{"formula": "KNi2TeSe", "sg": "Cmcm", "xc": "LAK", "remark": "doubtful: it includes the strain energy of another functional's geometry", "formation enthalpy [eV per atom]": -0.47}
{"formula": "In3Al2N2P3", "sg": "R3m", "xc": "rMS-RPBEl", "remark": "doubtful: it includes the strain energy of another functional's geometry", "formation enthalpy [eV per atom]": -0.17}
{"formula": "Hf2Rh2Au intermetallic", "sg": "P4/mbm, tetragonal", "xc": "r2SCAN meta-GGA", "formation enthalpy [eV per atom]": -0.78}
{"formula": "ScInAl2N4", "sg": "R-3m", "xc": "PET-MAD-S 1.6 (machine-learned potential)", "formation enthalpy [eV per atom]": -1.18}
{"formula": "Hf4Cu4Sn2Si2AsP3", "sg": "Fmm2", "xc": "SevenNet-0 (machine-learned potential)", "formation enthalpy [eV per atom]": -0.50}
{"formula": "Cu4LaSb3O4S2Se2", "sg": "I4mm, tetragonal", "xc": "SevenNet-l3i5+D3(BJ) (machine-learned potential)", "formation enthalpy [eV per atom]": -1.06}
{"formula": "MoWFe6Si4 (molybdenum tungsten iron silicide)", "sg": "I4/mmm, tetragonal", "xc": "SevenNet-l3i5 (machine-learned potential)", "formation enthalpy [eV per atom]": -0.28}
{"formula": "La5Ta2O12 (lanthanum tantalum oxide)", "sg": "C2/m, monoclinic", "xc": "DFT (PBEsol)", "formation enthalpy [eV per atom]": -3.40}
{"formula": "Cs2GeF2Br3Cl", "sg": "Fmm2, orthorhombic", "xc": "DFT (PBEsol)", "formation enthalpy [eV per atom]": -1.81}
{"formula": "HfTiN2 (hafnium titanium nitride)", "sg": "P-3m1, trigonal", "xc": "r2SCAN meta-GGA", "formation enthalpy [eV per atom]": -1.96}
{"formula": "W3MoS4Te4", "sg": "Cm, monoclinic", "xc": "DFT-LDA", "remark": "doubtful: it includes the strain energy of another functional's geometry", "formation enthalpy [eV per atom]": -0.58}
{"formula": "1T'-TaTe2", "sg": "C2/m", "xc": "HSE06+D3(BJ)", "formation enthalpy [eV per atom]": -0.48}
{"formula": "ScPdCu intermetallic", "sg": "Cmcm, orthorhombic", "xc": "MACE-MPA-0 (machine-learned potential)", "formation enthalpy [eV per atom]": -0.59}
{"formula": "ScHfTi6 intermetallic", "sg": "Amm2, orthorhombic", "xc": "r2SCAN meta-GGA", "formation enthalpy [eV per atom]": 0.04}
{"formula": "Ti2WCo3Ge3", "sg": "Amm2", "xc": "PET-OMat-S (machine-learned potential)", "formation enthalpy [eV per atom]": -0.40}
{"formula": "In4Sn5 intermetallic", "sg": "C2/m, monoclinic", "xc": "HSE06 hybrid DFT", "remark": "doubtful: it includes the strain energy of another functional's geometry", "formation enthalpy [eV per atom]": 0.08}